DFT results

At the HSE06 level, Ag2O11Te4 (#2) shows an assured density-of-states mass of the electrons in HSE06 of 1.00 mₑ and a least vertical distance from the electrons' band to the next, near its edge, in HSE06, up to 5 eV of 0.81 eV.